First-principles data

Crystal	Space group	Method	Theoretical direct gap Eg^dir [eV]	Theoretical band gap including spin-orbit coupling [eV]	Density ρ [g/cm^3]	Energy above the lowest-energy combination of other phases [meV atom⁻¹]
tetragonal Al2SrTe4	I422	HSE06+D3	2.33	1.86	5.00	16